Computed values

DFT (r2SCAN) predicts that Y2C3N6 (C2/m) (+1% uniaxial strain along [010]) has an electron effective mass of 0.80 electron masses.
HSEsol predicts that Lu2TiNbO7 (Cm, #8) has a magnetic moment of 0.1 μB per atom.
GAM gives SnMo3S2Se4Te2 (P3m1, #156) a density of states within about 0.4 eV of the Fermi level of 0.224 states/eV per atom.
MACE-MPA-0 (machine-learned potential) predicts that FePt3Pd12 (P4/mmm) has a bulk modulus of 176 GPa.